Calculated properties

compound  symmetry  system  functional  300 K Seebeck coefficient when doped to 1e+18 carriers per cubic centimeter [μV K⁻¹]  300 K Seebeck coefficient when doped to 1e+19 carriers per cubic centimeter [μV K⁻¹]  300 K Seebeck coefficient when doped to 1e+20 carriers per cubic centimeter [μV K⁻¹]
Sr2Ge3O8  C2/m  electrons  HSE06 with spin–orbit coupling  -368  -181  -53